Simulation summary

reaction AlH(iPr-amd)* → AlH* + iPr-amd* on Al/Cu-terminated θ-CuAl2(101), iPr-amd: N,N'-diisopropylacetamidinate | RPBE//rev-vdW-DF2 | reaction barrier measured from the adsorbed reactant 1.49 eV